Q: What does r2SCAN+rVV10 with HSE06 band edges give for hexagonal molybdenum disulfide (0001)/rhombohedral Ba2BiSbO6 (0001)?
A: The band offset VBM(MoS2) − VBM(Ba2BiSbO6) is -0.597 eV and the band offset CBM(MoS2) − CBM(Ba2BiSbO6) is -1.85 eV.